Computed values

Crystal; Symmetry; System; Functional; Remark; Lowest value of q among the stable charge states [e]
YAG (Y3Al5O12); Ia-3d; palladium at an interstitial site; DD-RSH-CAM; "a lower state may be missing; a further charge may be stable; this method missed its lab check"; 0.00